{"formula": "Al12Si", "sg": "No. 204", "xc": "r2SCAN", "colour parameter L*": 97, "a* value": 0.00, "CIELAB b* (+ yellow, − blue)": 0.00, "chroma C*": 0.00}